First-principles data

| Formula | Theory | Active dopant at the surface [10¹⁹ cm⁻³] |
|---|---|---|
| Si:P (60 nm, 5.3×10²⁰ cm⁻³) on Si:In (1×10¹⁸ cm⁻³) annealed for 0.001 s at 1215 °C | r2SCAN solubility by mass action in a pair-diffusion simulation | 29.9 |